Computed values

* Al₄C₃ (C2/m, No. 12), neutral aluminum vacancy (V_Al) (site 2 of 2), 28-atom supercell at +1.2% (11-20) epitaxial strain: GGA-PBE (remark: doubtful) net spin moment of the cell 0.232 μB, largest spin moment on one atom 0.056 μB
* NbFeSb half-Heusler, niobium-site titanium (Ti_Nb), 1 out of 8: GGA-PBE (remark: doubtful) net spin moment of the cell 0.407 μB, largest spin moment on one atom 0.072 μB
* KScSTe (R3m, No. 160), neutral potassium vacancy (V_K), simulation box of 28 atoms: GGA-PBE (remark: doubtful) net spin moment of the cell 0.229 μB, largest spin moment on one atom 0.016 μB
* ordered Sn₀.₅Si₀.₅O₂ (C222₁, No. 20), neutral silicon vacancy (V_Si), simulation box of 24 atoms: GGA-PBE net spin moment of the cell 4 μB, largest spin moment on one atom 0.920 μB